Cr3Si-type Ti3Pt, at 4.5 GPa / HSE06 (remark: without LO-TO splitting) / highest zone-center phonon: 316 cm⁻¹
Mg3ZnO4 [Pmmm, no. 47], at 8 GPa / PBEsol (remark: without LO-TO splitting) / highest zone-center phonon: 593 cm⁻¹
ScCu2In [Fm-3m, no. 225], on the lattice of GdCu2In / HSE12s (remark: without LO-TO splitting) / highest zone-center phonon: 181 cm⁻¹
CaSnN2 [I-42d, no. 122] / PET-OMat-S (machine-learned potential) (remark: doubtful: it relaxed to a cell whose proportions differ from the given one's by over 8%; without LO-TO splitting) / highest zone-center phonon: 615 cm⁻¹